Computed values

OFR2 gives rhombohedral CrTi<sub>2</sub>HfN<sub>4</sub> (R3m, rhombohedral) (at 4 GPa) a density of states within about 0.2 eV of the Fermi level of 0.312 states/eV per atom, a spin polarisation near the Fermi level of -22.78 % and a largest spin moment on one atom of 2.254 μB.
HISS predicts that trigonal Zr<sub>6</sub>CO<sub>2</sub> (P-31m, trigonal) has a density of states within about 0.2 eV of the Fermi level of 0.552 states/eV per atom.
HISS gives orthorhombic TaRuCoNi (Pmmm, orthorhombic) a density of states within about 0.2 eV of the Fermi level of 0.230 states/eV per atom, a spin polarisation near the Fermi level of -47.35 % and a largest spin moment on one atom of 1.827 μB.
AM05 gives rhombohedral Ga<sub>5</sub>N<sub>2</sub>As<sub>3</sub> (R3m, rhombohedral) (on the lattice of Ga5N2P3) a density of states within about 0.2 eV of the Fermi level of 0.062 states/eV per atom.
r2SCAN+D3(BJ) predicts that trigonal Ta<sub>2</sub>SiSeTe (P3m1, trigonal) has a density of states within about 0.2 eV of the Fermi level of 0.252 states/eV per atom, a shear modulus (Hill average) of 34.69 GPa, a Young's modulus (Hill average) of 86.45 GPa, an elastic constant C11 of 158.1 GPa, an elastic constant C12 of 37.24 GPa and an elastic constant C13 of 23.34 GPa.
MS2 predicts that BaPbTa2O6 (P4/mmm) (-2% biaxial strain in the (001) plane) has a density of states within about 0.2 eV of the Fermi level of 0.321 states/eV per atom.
OFR2 predicts that tetragonal Pd<sub>5</sub>Li<sub>2</sub>Sb (I4/mmm, tetragonal) has a density of states within about 0.2 eV of the Fermi level of 0.408 states/eV per atom.
DFT (PBEsol) gives ReMoP2 (P63/mmc) a density of states within about 0.2 eV of the Fermi level of 0.380 states/eV per atom, a shear modulus (Hill average) of 133.7 GPa, a Young's modulus (Hill average) of 341.2 GPa, an elastic constant C11 of 350.2 GPa, an elastic constant C12 of 167.2 GPa and an elastic constant C13 of 196.6 GPa.
DFT (PBEsol) predicts that monoclinic Mo<sub>2</sub>As<sub>3</sub> (C2/m, monoclinic) (-0.8% biaxial strain in the (001) plane) has a density of states within about 0.2 eV of the Fermi level of 0.398 states/eV per atom, an energy relative to the unstrained cell of 1.939 meV/atom and a mean in-plane stress, positive in tension of -2.312 GPa.
HSE06 hybrid DFT gives tetragonal CaRuCuSi<sub>2</sub> (I-4m2, tetragonal) (-1.5% biaxial strain in the (001) plane, other dimensions held) a density of states within about 0.2 eV of the Fermi level of 0.441 states/eV per atom.
DFT-LDA gives L21 UNi<sub>2</sub>In (+3.6% biaxial strain in the (001) plane) a density of states within about 0.2 eV of the Fermi level of 1.541 states/eV per atom, a mean Fermi velocity of 1.714 10⁵ m/s, an energy relative to the unstrained cell of 33.03 meV/atom and a mean in-plane stress, positive in tension of 9.059 GPa.
DFT (PBEsol) predicts that tetragonal Au<sub>3</sub>Mg (I4/mmm, tetragonal) has a density of states within about 0.2 eV of the Fermi level of 0.299 states/eV per atom and a mean Fermi velocity of 11.26 10⁵ m/s.
mTASK gives Ru2TiNiAl4 (P4mm) a density of states within about 0.2 eV of the Fermi level of 0.474 states/eV per atom.
rMS-RPBEl predicts that hexagonal ZnAuSb (P6<sub>3</sub>mc, hexagonal) (+3% biaxial strain in the (0001) plane, other dimensions held) has a density of states within about 0.2 eV of the Fermi level of 0.312 states/eV per atom.
r2SCAN meta-GGA predicts that tetragonal ScNi<sub>2</sub>Ga<sub>7</sub> (I4/mmm, tetragonal) has a density of states within about 0.2 eV of the Fermi level of 0.257 states/eV per atom.
HSE06 hybrid DFT predicts that rhombohedral CaAgCl<sub>6</sub> (R-3m, rhombohedral) has a density of states within about 0.2 eV of the Fermi level of 0.193 states/eV per atom.
DFT (PBEsol) gives Fe3Rh2PtNi2 (Cm) a density of states within about 0.2 eV of the Fermi level of 1.177 states/eV per atom, a spin polarisation near the Fermi level of -9.06 % and a largest spin moment on one atom of 2.760 μB.
mBEEF gives Mg5PrLu2 (I4/mmm) (remark: doubtful) a density of states within about 0.2 eV of the Fermi level of 0.886 states/eV per atom and a spin polarisation near the Fermi level of 20.65 %.
GAM gives Mn3Sn2Se2 (R-3m) a density of states within about 0.2 eV of the Fermi level of 0.724 states/eV per atom, a spin polarisation near the Fermi level of -12.97 % and a largest spin moment on one atom of 2.780 μB.
DFT-LDA gives C15 ScNi<sub>2</sub> (+2% uniaxial strain along [001], other dimensions held) a density of states within about 0.2 eV of the Fermi level of 0.742 states/eV per atom.
OFR2 predicts that tetragonal Hf<sub>2</sub>CrNi (P4/mmm, tetragonal) has a density of states within about 0.2 eV of the Fermi level of 0.909 states/eV per atom, a mean Fermi velocity of 3.242 10⁵ m/s, a spin polarisation near the Fermi level of -36.44 % and a largest spin moment on one atom of 1.080 μB.
HSE06+D3(BJ) gives trigonal NbTiMoS<sub>6</sub> (P3m1, trigonal) (+1% biaxial strain in the (0001) plane) a density of states within about 0.2 eV of the Fermi level of 0.266 states/eV per atom, an energy relative to the unstrained cell of 3.066 meV/atom and a mean in-plane stress, positive in tension of 2.696 GPa.
DFT (PBEsol) gives monoclinic InTe<sub>2</sub> (C2/m, monoclinic) a density of states within about 0.2 eV of the Fermi level of 0.353 states/eV per atom.
rev-vdW-DF2 predicts that α-Ta<sub>2</sub>C has a density of states within about 0.2 eV of the Fermi level of 0.247 states/eV per atom.
HSE06 hybrid DFT predicts that HfNiGeSi (P4/nmm) has a density of states within about 0.2 eV of the Fermi level of 0.353 states/eV per atom.
WC gives Y2Co3RuGe4 (P-4m2) (remark: doubtful) a density of states within about 0.2 eV of the Fermi level of 0.539 states/eV per atom.
r2SCAN meta-GGA gives monoclinic Sn<sub>2</sub>Cd<sub>3</sub>STe<sub>4</sub> (C2/m, monoclinic) a density of states within about 0.2 eV of the Fermi level of 0.114 states/eV per atom.
rev-vdW-DF2 predicts that tetragonal Al<sub>5</sub>PtPd<sub>2</sub> (I4/mmm, tetragonal) has a density of states within about 0.2 eV of the Fermi level of 0.224 states/eV per atom.
MS-B86bl gives tetragonal W<sub>2</sub>CoB<sub>2</sub> (P4/mbm, tetragonal) a density of states within about 0.2 eV of the Fermi level of 0.476 states/eV per atom.
r2SCAN meta-GGA predicts that orthorhombic AgTeS<sub>2</sub> (Pmn2<sub>1</sub>, orthorhombic) (+1% biaxial strain in the (010) plane) (remark: doubtful: the average over energy may be far from the value at the Fermi level itself, and can even change the other way) has a density of states within about 0.2 eV of the Fermi level of 0.174 states/eV per atom.
HSE06 hybrid DFT predicts that orthorhombic ScZr<sub>2</sub>Au<sub>3</sub>Al<sub>3</sub> (Amm2, orthorhombic) (+1% biaxial strain in the (001) plane) has a density of states within about 0.2 eV of the Fermi level of 0.323 states/eV per atom, an energy relative to the unstrained cell of 2.550 meV/atom and a mean in-plane stress, positive in tension of 2.175 GPa.
TASK gives Mn3CoNi4 (P4/mmm) (+3% biaxial strain in the (001) plane, other dimensions held) a density of states within about 0.2 eV of the Fermi level of 0.520 states/eV per atom, a spin polarisation near the Fermi level of -48.89 % and a largest spin moment on one atom of 3.777 μB.